First-principles data

Formula & Symmetry & Case & Theory & Remark & Result \\
\hline
monoclinic zirconia & - & complex of Si at the Zr position and Si at the Zr position, charge state 0 & DFT (r2SCAN) & such values missed their lab check, which had only other elements & initial-state Zr 3d core-level binding energy shift relative to the pristine crystal for an atom 3.1 Å from the defect center 0.26 eV; initial-state Zr 3d core-level binding energy shift relative to the pristine crystal for an atom 4.0 Å from the defect center -0.07 eV; initial-state Zr 3d core-level binding energy shift relative to the pristine crystal for an atom 5.4 Å from the defect center 0.46 eV \\
HfZrO4 & Pc & Sc on Hf's site next to interstitial H, polar orthorhombic phase, Hf and Zr in alternate (001) planes, charge 0 & DFT (r2SCAN) & such values missed their lab check, which had only other elements & initial-state Zr 3d core-level binding energy shift relative to the pristine crystal for an atom 3.1 Å from the defect center 0.05 eV; initial-state Hf 4f core-level binding energy shift relative to the pristine crystal for an atom 3.1 Å from the defect center -0.07 eV; initial-state Hf 4f core-level binding energy shift relative to the pristine crystal for an atom 3.2 Å from the defect center 0.09 eV \\